Computed values

According to transition-state theory on r2SCAN+rVV10, the reaction N-H* + Hf(NO3)4 → N-Hf(NO3)3* + HNO3 on a-Si3N4 with 4.3 NH2/nm² and 4.3 NH/nm² (1.16 nm² cell, gas at 10 Pa) (remark: this method missed its lab check on sticking probabilities; crowded by its periodic images; its edge-sharing tetrahedra may be unusually reactive; one patch of a glass that a learned potential made; the slab has a lower form) has an activation energy of the reaction from the adsorbed state, from the local Arrhenius slope at 250 °C of 1.05 eV, a log10 of the frequency factor for reaction of the adsorbed molecule in s⁻¹ at 250 °C of 12.2, a lg(k/s⁻¹) for the reaction starting from the adsorbed state, 250 °C of 2.1, a lg(k_rev/s⁻¹), T = 250 °C of 11.8 and a log10 of the reaction probability per surface collision at 250 °C of -0.7. According to DLPNO-CCSD(T)/CBS//B3LYP-D4 plus ωB97M-V/SMD solvation, the aqueous cleavage of the Si-O bond of Si(OH)F2-OH by OH⁻ (3 further explicit waters, etchant at 1 mol/L, an alternative to the lowest path found, associative path) (remark: this method missed its lab check) has a free energy of activation ΔG_act (25 °C, max. rise from reactants or any prior minimum) of 81.7 kJ mol⁻¹. According to PBE0-D3(BJ)//ωB97X-D3(BJ), the gas-phase ion-pair formation e⁻ + InMe(NEt2) → In(NEt2)⁺ + CH3⁻ + e⁻ (remark: not checked against measurements) has a thermochemical threshold Eth(0 K) of 7.46 eV. According to ωB97M-V//r2SCAN+rVV10, the reaction Zr(NH3)* + NH3(g) → Zr(NH3)2* at a top Zr atom (originally bonded to already come out onto the surface, 6.4 Å from its site, and has 6 F) on fluorinated m-ZrO2(-111), F areal density 18.0 × 10¹⁴ cm⁻² (in a rebuilt form of the surface, 1.33 nm² cell) (remark: not checked against measurements; includes a rearrangement of the surface; the surface has many rebuilt forms, and lower ones may exist; the surface is metastable, as it has a lower form) has a ΔE of ligand uptake of -1.50 eV. At the DFT-HSE06 level, an interstitial Ru atom in zinc-blende GaAs (F-43m) (in its lowest form at each charge) shows a change in defect formation energy at -1.5% volumetric strain under hydrostatic deformation, charge state 0 of 61 meV, a change in defect formation energy at +1.5% volumetric strain under hydrostatic deformation, charge state 0 of -57 meV, a strain-induced change in formation energy of the defect in charge state 0, most favourable orientation, (001) biaxial strain of -2% of 87 meV, a strain-induced change in formation energy of the defect in charge state 0, most favourable orientation, (001) biaxial strain of +2% of -95 meV, a strain-induced shift in formation energy for the lowest-energy defect orientation, uniaxial stress along [110], -1% strain, q = 0 of 21 meV and a strain-induced shift in formation energy for the lowest-energy defect orientation, uniaxial stress along [110], +1% strain, q = 0 of -23 meV. According to r2SCAN+rVV10//rev-vdW-DF2, *IrCl(CO)2 → *IrCl(CO) + *CO on Ir(111) (CO precoverage 3.9 nm⁻²) (1.03 nm² cell) (remark: the same calculation in rev-vdW-DF2 missed its lab check on clean surfaces' barriers; the barrier may be too high, as the path starts above the reactants' lowest state) has an activation energy from the adsorbed reactant of 0.43 eV, an Ea,rev (from separately adsorbed products) of 0.62 eV and a ΔEa,app (covered − clean), with gas-phase reference states of 0.32 eV. According to r2SCAN+rVV10, the band of the O-H stretch of weakly hydrogen-bonded OH bonded to Si (one mode per cell) at the reacting site before the step O-H* + O-Hf(NEtMe)3* → (O)2Hf(NEtMe)2* + HNEtMe (earlier: Hf(NEtMe)4 binds at O-H and loses NEtMe as HNEtMe) on amorphous SiO2 with 4.1 OH/nm² (1.5 nm² cell) (remark: such values missed their lab check in r2SCAN+rVV10; one small patch, and a learned potential made the glass) has a wave number (harmonic) of 3735 1/cm and a harmonic frequency of the deuterated isotopologue (D replacing H) of 2719 1/cm. At the PBE0-D3(BJ)/SMD//B3LYP-D4 with no outer waters level, the reaction of [Ru(C3H4N2)(H2O)5]³⁺ with C3H4N2 in water to yield [Ru(C3H4N2)2(H2O)4]³⁺ and H2O (ligand, in any protonation state: imidazole) (remark: the same calculation in ωB97M-V/SMD missed its lab check; the method's mean absolute error on like measurements is 8.8 log units) shows a log stability constant (log₁₀ K) at 25 °C of 12.2. According to ωB97M-V//ωB97X-D3(BJ), gaseous GaMe2(AsH3) (name: (arsine)dimethylgallium) has an energy change on structural relaxation of the cation after vertical ionization of -0.99 eV and an energy of the relaxed anion relative to the anion at the neutral geometry of -0.49 eV. According to transition-state theory on RPBE//r2SCAN+rVV10, the etch step *OH + *OH → *O + H2O(g) (H2O forming from OH and a neighbouring OH; once the site has reacted with 2 HF) on clean surface of amorphous HfO2 (1.19 nm² cell) (remark: not checked against measurements; one patch of a glass that a learned potential made; the initial surface may have a lower form; the products lie above the transition state) has a decimal logarithm of the rate constant for surmounting the barrier (s⁻¹) at T = 25 °C of -12.5, a decimal logarithm of the rate constant for surmounting the barrier (s⁻¹) at T = 250 °C of -1.4 and a decimal logarithm of the rate constant for surmounting the barrier (s⁻¹) at T = 600 °C of 4.5. According to HSE06 on r2SCAN geometries, an O atom (bonded to 3 In and 1 Zn; 3.25 Å from the defect) at an O vacancy holding one H (charge +1; as H on metal; the missing O was bonded to 1 In and 3 Zn; nearest metals Zn at 1.7 Å, In at 2.2 Å, Zn at 2.4 Å, Zn at 2.5 Å and In at 3.3 Å) in a-InZnO (In:Zn = 1:1) (remark: such values missed their lab check; a learned potential made the glass) has a NQCC C_Q for ¹⁷O of -2.07 MHz. At the r2SCAN+rVV10//rev-vdW-DF2 level, the reaction MoO2Cl2* → MoO2Cl* + Cl* on Si-terminated tetragonal MoSi2(112) precovered with 7.3 O per nm² (1.24 nm² cell) (remark: the same calculation in rev-vdW-DF2 missed its lab check on clean surfaces' barriers; the layer has a lower arrangement that the search missed; the surface itself rearranges; may include a further rebuilding of the surface) shows a TS energy vs. gas-phase reactant of -3.81 eV. According to B3LYP-D4/C-PCM, the second transition state of water attack on the SiGe model cluster GeH2(OH)-SiH3 in aqueous solution (Ge–Si cleavage pathway) (3 further explicit waters, in pure water, direct path with no adduct; at this point: 2 H transfers) has an internuclear distance of the scissile Ge–Si bond to the leaving group of 4.269 Å and an imaginary frequency magnitude of 819 1/cm. According to RPBE, the Σ83 (992)[1-10] symmetric tilt grain boundary in bcc Ta (remark: not checked against measurements; may depend on the cell's size) has a work of separation into two free surfaces of 3.63 J/m^2. At the HSE06-D3(BJ)//r2SCAN+rVV10 level, the reaction Hf* + TMEDA(g) → Hf(TMEDA)* (TMEDA = tetramethylethylenediamine) at the added Hf atom (originally bonded to 6 F) on HfF4(100) with one added HfF4 unit (1.52 nm² cell) (remark: not checked against measurements) shows a ΔE of ligand uptake of -2.72 eV. According to ωB97X-D3(BJ), gaseous PtHCl3(CO) has a dipole moment μ of 4.11 D.